Simulation summary

DD-PBE0 on HSE06 geometries gives a platinum substitutional on hafnium in HfO4Zr in Pc (polar orthorhombic polymorph, (001) planes occupied alternately by hafnium and zirconium, defect with net charge -3, electron spin 1/2 and symmetry close to C1) (remark: this charge is never the stable one) a N↑ − N↓ summed over all Hf atoms of 0.01 electrons, a N↑ − N↓ summed over all O atoms of 0.30 electrons, a N↑ − N↓ summed over all Pt atoms of 0.66 electrons and a N↑ − N↓ summed over all Zr atoms of 0.03 electrons.